Q: What does rSCAN give for Ti₂ZnGa in P4/mmm, no. 123 (+1.2% biaxial strain parallel to (001))?
A: The mean atomic volume is 15.4 Å³ per atom.

Q: What does vdW-DF2 give for NbMo3Se2Te6 in P3m1?
A: The mean atomic volume is 28.4 Å³ per atom.

Task: estimate the r2SCAN meta-GGA result for Ca₄Sn₂S₃O₅ in Pm, no. 6 (+1% biaxial strain parallel to (001)).
Answer: mean atomic volume 17.7 Å³ per atom

Task: estimate the GFN1-xTB (tight binding) result for Nb₁₅V in Cmmm, no. 65.
Answer: mean atomic volume 18.3 Å³ per atom